First-principles data

We ran HSE on Hf₁₃Zn₁₄CuO₄₂ in P1 and found that its energy of formation is -2.55 eV per atom.
We ran r2SCAN+rVV10 on epsilon-MoO₃ and found that its energy of formation is -2.07 eV per atom. As measured, MoO3 (orthorhombic MoO3 type, Pnma) has a formation enthalpy of -180.3 kcal/mol (298 K).
When ZrInCuSe₃ in Cmcm is calculated with r2SCAN+rVV10, the energy of formation is -0.96 eV per atom.
When MgScO(BO3) in Pnma is calculated with r²SCAN, the energy of formation is -3.19 eV per atom.
When Ti2Te3S in Pm is calculated with r2SCAN+rVV10, the energy of formation is -1.00 eV per atom.
When TiGaLaSrO₆ in R3 is calculated with r²SCAN, the energy of formation is -3.21 eV per atom.
When In₂Pr₅As₄ in I4/mmm is calculated with r²SCAN, the energy of formation is -1.43 eV per atom.
When 1T-HfSe2 in P-3m1 is calculated with r2SCAN+D4, the energy of formation is -1.55 eV per atom.
We ran r²SCAN on Re₃MoHfPa in P6₃mc and found that its energy of formation is -0.14 eV per atom.
When HfSc₂HgS₆ in C2/m is calculated with r²SCAN, the energy of formation is -1.67 eV per atom.
When Mo₆Ti₃₀BaN₃₉ in P3̄1m is calculated with r²SCAN, the energy of formation is -1.61 eV per atom.
We ran r²SCAN on Ta4GaC2 in Cmcm and found that its energy of formation is -0.57 eV per atom.